a-SiO2 with an OH site density of 4.1 sites/nm², MoO2Cl2 adsorbed on a full inhibitor layer of 1,2,4-triazole (bound by triazole + OH* → C2H2N3* + H2O; 3.4 per nm²), less one molecule per cell,, lateral cell area: 1.45 nm² by r²SCAN+rVV10 (remark: not checked against measurements; one patch of a glass that a learned potential made; the slab has a lower form) => adsorption energy of the intact molecule, negative when bound -1.09 eV